{"formula": "Ba2MgP2", "sg": "No. 36", "case": "(0 2 1)-oriented surface", "xc": "r2SCAN+rVV10", "remark": "may be polar", "surface energy [J/m²]": 0.79}
{"formula": "K3SbS4", "sg": "No. 217", "case": "(1 1 0)-oriented surface", "xc": "r2SCAN", "surface energy [J/m²]": 0.26}
{"formula": "V2AlC MAX phase", "sg": "No. 194", "case": "(20-21)-oriented surface", "xc": "r2SCAN", "surface energy [J/m²]": 2.44}
{"formula": "Zr3ZnS", "sg": "No. 63", "case": "(1 3 1)-oriented surface", "xc": "r2SCAN", "surface energy [J/m²]": 1.52}
{"formula": "delta-Ni2Al3", "case": "(10-10)-oriented surface, nonmagnetic calculation", "xc": "r2SCAN", "surface energy [J/m²]": 1.98}
{"formula": "YWC2", "sg": "No. 62", "case": "(1 0 1)-oriented surface", "xc": "r2SCAN", "surface energy [J/m²]": 1.90}
{"formula": "La3Ge", "sg": "No. 86", "case": "(1 3 0)-oriented surface", "xc": "PBEsol", "surface energy [J/m²]": 0.92}
{"formula": "HgSnBi2", "sg": "No. 59", "case": "(0 1 0)-oriented surface", "xc": "r2SCAN+rVV10", "surface energy [J/m²]": 0.50}
{"formula": "LiBa2Fe2N3", "sg": "No. 15", "case": "(1 3 1)-oriented surface", "xc": "r2SCAN", "surface energy [J/m²]": 0.82}
{"formula": "Sr2Bi2S5", "sg": "Pnma", "case": "(013) surface", "xc": "r2SCAN+rVV10", "surface energy [J/m²]": 0.54}
{"formula": "BaIr2In3", "sg": "No. 63", "case": "(0 1 0)-oriented surface", "xc": "r2SCAN+rVV10", "surface energy [J/m²]": 1.03}
{"formula": "Cd2Sn2Sb3N", "sg": "No. 5", "case": "(3 1 -1)-oriented surface", "xc": "r2SCAN", "surface energy [J/m²]": 0.41}
{"formula": "LaAgNb2O7", "sg": "No. 123", "case": "(1 0 0)-oriented surface", "xc": "r2SCAN", "surface energy [J/m²]": 0.77}
{"formula": "TiNb2C3", "sg": "P-3m1", "case": "(01-12) surface", "xc": "r2SCAN", "surface energy [J/m²]": 1.63}
{"formula": "V5Pt", "sg": "No. 12", "case": "(0 0 1)-oriented surface", "xc": "r2SCAN", "surface energy [J/m²]": 2.86}
{"formula": "AuInI4", "sg": "No. 82", "case": "(1 0 0)-oriented surface", "xc": "r2SCAN+rVV10", "surface energy [J/m²]": 0.14}